Calculated properties

ZrPd2Ga (P63/mmc); PET-MAD-S 1.6 (machine-learned potential); enthalpy of formation: -0.81 eV atom⁻¹
Pt5SSe8Te (P3m1); r2SCAN+D3(BJ); enthalpy of formation: -0.43 eV atom⁻¹
MnSiAl2 (I4/mmm); DFT-r2SCAN (remark: doubtful: it includes the strain energy of another functional's geometry); enthalpy of formation: -0.11 eV atom⁻¹
SrCaTe4 (P4/nbm); DFT-HSE06; enthalpy of formation: -1.24 eV atom⁻¹
Hf6HgBi2 (P-62m); rev-vdW-DF2 (remark: doubtful: it includes the strain energy of another functional's geometry); enthalpy of formation: -0.08 eV atom⁻¹
NaSrPbNbO6 (F-43m); TPSS; enthalpy of formation: -2.04 eV atom⁻¹
Hf2TiMoN2 (Amm2); AM05; enthalpy of formation: -1.25 eV atom⁻¹
75R-SiC (R3m); TPSS (remark: doubtful: it includes the strain energy of another functional's geometry); enthalpy of formation: -0.37 eV atom⁻¹; vs measured: SiC (β, cubic, F-43m): formation enthalpy -0.338 eV/atom (298 K)
RuFeO3 (R3c); GAM (remark: doubtful: the cell isn't fully relaxed); enthalpy of formation: -0.75 eV atom⁻¹
Sr2MnO3 (C2/c); DFT-PBEsol (remark: not the ground state); enthalpy of formation: -2.31 eV atom⁻¹
Mo4TiSSe9 (P3m1); DFT-PBEsol (remark: doubtful: it includes the strain energy of another functional's geometry); enthalpy of formation: -0.58 eV atom⁻¹
Hg2SiS4 (I-42m); r2SCAN+D4; enthalpy of formation: -0.50 eV atom⁻¹
NbW5Mo2 (P4/mmm); DFT-PBEsol; enthalpy of formation: -0.04 eV atom⁻¹
CsGeN (P4/nmm); r2SCAN+SOC; enthalpy of formation: 0.10 eV atom⁻¹
Cd2Zn3Te5 (I-4m2); revTPSS; enthalpy of formation: -0.35 eV atom⁻¹
Sc3RuIr2In3 (P-62m); PET-OMAD-S (machine-learned potential); enthalpy of formation: -0.58 eV atom⁻¹
LaNi2Sb2 (I4/mmm); DFT-r2SCAN; enthalpy of formation: -0.71 eV atom⁻¹
Ca6SbP5 (P31m); GAM; enthalpy of formation: -0.62 eV atom⁻¹
SrPdCuZn (R3m); MACE-MPA-0 (machine-learned potential); enthalpy of formation: -0.40 eV atom⁻¹
Sr5CaHg4 (P4/mmm); DFT-PBEsol; enthalpy of formation: -0.47 eV atom⁻¹
Ti3WAl2 (P4/mmm); DFT-HSE06 (remark: doubtful: it includes the strain energy of another functional's geometry); enthalpy of formation: -0.34 eV atom⁻¹
CaPd5AlGa (Cmmm); PET-OMAD-S (machine-learned potential); enthalpy of formation: -0.74 eV atom⁻¹
Rh4AuMg3 (P4/mmm); BEEF-vdW; enthalpy of formation: -0.31 eV atom⁻¹
YbMnIn5 (P4/mmm); DFT-PBEsol; enthalpy of formation: -0.20 eV atom⁻¹